First-principles data

r²SCAN gives N on O's site in amorphous In-Ga-Zn oxide (In:Ga:Zn = 5:1:6) (charge +1, as N bonded to an O, with O bonded to In at 2.16 Å, In at 2.36 Å, and N bonded to In at 2.17 Å, In at 2.20 Å, In at 2.22 Å) (remark: a learned potential made the glass) an O–N bond distance of 1.483 Å, an ω_max of the defect (harmonic, host fixed) of 846 cm⁻¹, a QTAIM charge of that O atom of -0.87 e and a QTAIM charge of that N atom of -0.87 e.
transition-state theory with Eckart tunneling on ωB97M-V//ωB97X-D3(BJ) gives the homogeneous gas reaction AlCl3 + SiH3 → AlCl2 + SiH3Cl (abstraction route) a log₁₀ reaction probability per collision (100 °C, high-pressure limit) of -8.4, a log₁₀ reaction probability per collision (200 °C, high-pressure limit) of -7.6, a log₁₀ reaction probability per collision (300 °C, high-pressure limit) of -7.0 and a log₁₀ reaction probability per collision (400 °C, high-pressure limit) of -6.5.
harmonic transition-state theory on rev-vdW-DF2 gives the adsorbed-state dissociation Al(N(CH3)2)(C2H5)* → Al(C2H5)* + N(CH3)2* on Al3Sc(111) terminated by both Al and Sc (remark: this method missed its lab check on barriers; the saddle has no imaginary mode on a rigid slab) a 200 °C forward rate constant, log10(k/s⁻¹) of 6.1, a 300 °C forward rate constant, log10(k/s⁻¹) of 7.4, a 400 °C forward rate constant, log10(k/s⁻¹) of 8.3 and a lg(k_rev/s⁻¹) at 300 °C, site-normalised, unit coverages of 10.3.
optB88-vdW//rev-vdW-DF2 gives the loss of one H atom from adsorbed CH3N(CH2)CH2CHN(C)CH3 to the Al/Co-terminated CoAl(110) surface, leaving CH3N(C)CHCH2N(CH2)CH2* and H* (remark: not checked against measurements) a reaction energy for separately adsorbed reactants and products of -0.15 eV.
LAK on r2SCAN geometries gives an O atom (bonded to 3 In and 1 Zn at 2.02 to 2.22 Å) in amorphous In-Ga-Zn-O (In:Ga:Zn = 3:1:1) (quenched structure 3, no defects) (remark: such values missed their lab check; a learned potential made the glass) an oxygen-17 quadrupolar coupling C_Q of 2.10 MHz.
ωB97M-V//r2SCAN+rVV10 predicts that the reaction O-H* + Mo(NtBu)2(NMe2)2 → O-Mo(NtBu)2(NMe2)* + HNMe2 (first ligand exchange) on α-cristobalite SiO2(101) with 4.9 single Si-OH groups per nm² (1.63 nm² surface cell) (remark: not checked against measurements) has an E_ads before reaction (negative = bound) of -1.21 eV, a reaction energy from separated reactants to separated products of -1.21 eV, an energy change from the separated reactants to the separated products, at the energetically preferred site found of -1.40 eV, a reaction energy from separated reactants to adsorbed products, before desorption of -1.76 eV and a product desorption energy of 0.55 eV.
HSE gives interstitial Fe (Fe_i) in alpha-Al2O3 (space group R-3c) (charge +3, spin 1/2, about Ci symmetry, nucleus: O with 4 Al at 1.85 to 1.97 Å, 3.27 Å from the atom with the most spin, mean of 2 alike) a ¹⁷O A-tensor eigenvalue of smallest magnitude of -0.68 MHz, a ¹⁷O HFC principal value A_ii (second largest in magnitude) of -0.70 MHz, a largest-magnitude principal value of the ¹⁷O hyperfine tensor of -1.97 MHz and a core correction A_1c to the ¹⁷O Fermi-contact hyperfine coupling of 0.07 MHz.
transition-state theory on rev-vdW-DF2//r2SCAN+rVV10 gives bis(cyclopentadienyl)dihydridomolybdenum adsorbed on clean (110) facet of W (1.13 nm² surface unit cell, gas-phase pressure of 10 Pa) (remark: this method missed its lab check on desorption; the adsorbed molecule has a nearly broken bond) a log10 of the equilibrium fractional coverage of the molecular (non-dissociated) precursor state at 250 °C, ignoring its reactions of 0.0.